First-principles data

BaSrCl₄(101) (P4/mmm, No. 123), d_slab = 12.3 Å by GGA-PBEsol -> ionization energy 7.12 eV
GaAl2As3 (I-4m2), (100) surface, 6.1 Å film by HSE06@PBE -> calculated E_g^dir 1.349 eV